Q: What does DFT-HSE06 give for Na4TiS4 (Pnma)?
A: The calculated band gap is 3.7 eV.

Q: What does DFT-r2SCAN give for Ba2BiMgO6 (Fm-3m)?
A: The magnetization M is 0.1 μB per atom.

Q: What does a symmetry test for polarity (on r2SCAN+rVV10's structure) give for Ge2P2S6 (C2/m)?
A: The intrinsic ferroelectric switching field Esw is 0.0 MV/cm.

Q: What does r2SCAN+rVV10 give for RbNaO (P4/nmm)?
A: The calculated Kane parameter Ep for the transition across the lowest direct bandgap is 3.25 eV.

Q: What does DFT-r2SCAN give for Cs2LiBiO4 (I-4)?
A: The E_form is -1.4 eV/atom.

Task: estimate the r2SCAN+rVV10 result for SrCl2 (Pnma).
Answer: E_form -2.9 eV/atom
When SrCl2 (Fm-3m) is measured, the formation enthalpy is -828 kJ/mol (standard enthalpy, from Born-Haber cycle data).

Q: What does DFT-r2SCAN give for PbHfO4 (Pca21)?
A: The bulk modulus is 158 GPa.

Task: estimate the DFT-r2SCAN result for LiMoN2 (R3m) (remark: the magnetic order is undecided).
Answer: magnetization M 0.1 μB per atom

Q: What does DFT-HSE06 give for LiInBr2 (I-42d)?
A: The calculated minimum direct band gap is 3.48 eV.

Q: What does r2SCAN+rVV10 give for YAg2 (I4/mmm)?
A: The maximum plasma energy ħω_p is 4.77 eV and the plasma frequency anisotropy ωp,max/ωp,mid is 1.0.

Q: What does DFT-HSE06 give for lead(II) telluride (P6_3/mmc)?
A: The calculated band gap is 0.9 eV.
In experiments on PbTe (phase not stated), the band gap is 0.3 eV (300 K, direct, at L point).

Task: estimate the DFT-HSE06 result for SbPI6 (R3).
Answer: calculated band gap 2.7 eV

Task: estimate the r2SCAN+rVV10 result for CsAuH2 (I4/mcm).
Answer: orientation-averaged dn/dp 67.35 10⁻³ per GPa, maximum stress-optic constant C 92.5 per TPa, maximum acousto-optical figure of merit n⁶p²/(ρv³) for longitudinal sound waves 298.58 10⁻¹⁵ s³/kg and maximum n⁷p²/(ρv) for Brillouin scattering 1108.4 10⁻⁹ m² s/kg

Q: What does r2SCAN+rVV10, from the optical spectrum give for ZrSi2-type LuGe2?
A: The conduction-electron plasma energy is 5.82 eV.

Task: estimate the DFT-r2SCAN result for AgCrGeS4 (Pm).
Answer: DOS effective mass of electrons mde 0.73 m₀, smallest principal value of the conduction-band effective mass tensor 0.67 m₀, m*e along the heaviest axis 0.90 m₀, vertical energy gap from the conduction band edge to the next band up 1.21 eV, valence-band DOS effective mass 2.22 m₀ and smallest principal effective mass of holes 0.47 m₀

Task: estimate the r2SCAN+rVV10 result for potassium trichlorostannate (P2_1/m).
Answer: E_form -1.7 eV/atom